Computed values

KNaCl2 (space group I41/amd) by r²SCAN -> high-frequency relative permittivity 2.34